Computed values

r2SCAN+D3(BJ) run on As2OS2 (P1), neutral As interstitial, 30-atom cell finished: calculated max. energy gap near E_F = 0.888 eV, calculated energy separation between the highest filled and lowest empty states = 0.000 eV
vdW-DF-C09 run on B2F2O3Pb (P31m), V_O^0, cell size N_atoms = 24 finished: calculated max. energy gap near E_F = 3.109 eV, calculated energy separation between the highest filled and lowest empty states = 3.109 eV
SCAN0 run on bismuth metasilicate (Cmc21) finished: calculated max. energy gap near E_F = 4.974 eV, calculated energy separation between the highest filled and lowest empty states = 4.974 eV
DFT-LDA run on Zn6S3Se2Te (C222), neutral Se vacancy, 24-atom cell finished: calculated max. energy gap near E_F = 1.456 eV, calculated energy separation between the highest filled and lowest empty states = 1.456 eV